DFT results

NaZr2TaN4 [R-3m] by r²SCAN -> bulk modulus 168 GPa
AlZnMg6SbTe7 [Pm], start: r²SCAN by G0W0@r2SCAN -> min. E_g^dir (G0W0, r2SCAN start) 3.13 eV, smallest vertical gap minus band gap by single-shot GW on r2SCAN orbitals 0.00 eV
La2Os3Zn [P63/mmc] by r²SCAN -> calculated density 13.09 g cm⁻³, cohesion energy 5.68 eV atom⁻¹, density of states at the Fermi level 0.824 per eV per atom
LaTiF7 [P21] by r²SCAN -> bulk modulus 41 GPa
Sc4Ir7As6 [Im-3m] by r²SCAN -> E_f -0.84 eV atom⁻¹
Mo2IrO6 [P4_2/mnm] by r²SCAN -> magnetic moment per atom 0.11 μ_B/atom
Nb2BeLi2O5 [R3m] by r²SCAN -> E_f -2.63 eV atom⁻¹
AgLi2As [Pnma] by r2SCAN+rVV10 -> E_f -0.46 eV atom⁻¹
Al2RbCsTe4 [C2/c] by r2SCAN+rVV10 -> calculated density 4.27 g cm⁻³, energy above the convex hull of competing phases 3 meV per atom, cohesion energy 3.38 eV atom⁻¹
HfAl30MnO48 [P1] by r²SCAN (remark: the magnetic order is undecided) -> maximum local magnetic moment 4.05 μB, μ_0M 0.09 T, ferromagnetic stabilization energy relative to the lowest competing magnetic order 0.0 meV per magnetic atom
NiIn8Se6 [Pnnm] by HSE -> theoretical energy gap 0.00 eV
SmNiGe [Pnma] by r²SCAN -> mean atomic volume 18.4 Å3/atom
Bi2Sr6Te3(0 2 1) slab [C2/m] by r2SCAN+rVV10 -> surface energy σ 0.49 J m⁻²
Pb4Au3NiLa4 [P-43m] by r²SCAN -> mean atomic volume 28.3 Å3/atom
Pt4RuNi5 [Cmmm] by r²SCAN -> theoretical energy gap 0.00 eV
WLaCaLiO6(0 1 1) slab [P-1] by r²SCAN -> surface energy σ 0.84 J m⁻²